Calculated properties

TaO (space group Pm-3m) by DFT (r2SCAN) -> rms electron velocity at the Fermi level 7.12 10⁵ m/s, ωp,a 5.32 eV, plasma frequency along the b axis 5.32 eV, c-axis plasma energy ħω_p 5.32 eV
Y₄GeS₃ (space group R-3m) by DFT (r2SCAN) -> rms electron velocity at the Fermi level 6.21 10⁵ m/s, ωp,a 3.89 eV, plasma frequency along the b axis 3.89 eV, c-axis plasma energy ħω_p 2.74 eV